Formula, Symmetry, Case, Functional, Result
CuAl0.75Fe0.25S2, I-42d, random alloy, DFT (r2SCAN), ΔH_mix 5.9 meV atom⁻¹; mixing enthalpy interaction parameter 0.125 eV per shared site; net spin moment m_s 0.00 Bohr magnetons per atom
Mg0.625Ni0.375MoO4, "P2/c, monoclinic", disordered solid solution, r2SCAN+U, ΔH_mix 0.9 meV atom⁻¹; net spin moment m_s 0.00 Bohr magnetons per atom
Co0.75Zn0.25TiO3, R-3, random alloy, r2SCAN+U, ΔH_mix 0.6 meV atom⁻¹; mixing enthalpy interaction parameter 0.016 eV per shared site; net spin moment m_s 0.00 Bohr magnetons per atom
Co0.25Zn0.75TiO3, R-3, random alloy, r2SCAN+U, ΔH_mix 0.6 meV atom⁻¹; mixing enthalpy interaction parameter 0.016 eV per shared site; net spin moment m_s 0.00 Bohr magnetons per atom